Computed values

Crystal; System; Theory; Remark; Change in work function on adsorption (ΔΦ) [eV]; Modulus of the adsorbate's Hirshfeld-projected spin magnetic moment [μ_B]
TaCl5(ads) on clean Ti(0001); coverage 0.84 per nm², intact; r2SCAN+rVV10; "the slab's magnetism is unchecked; the slab's magnetism is probably much exaggerated; at best metastable, as a reacted form is lower in r2SCAN+rVV10"; 0.71; 0.71